Calculated properties

[r2SCAN+rVV10] tetragonal Au2 Cu1 In1 Te4 (I-42m): DOS(EF) (with SOC) = 0.53 per eV per atom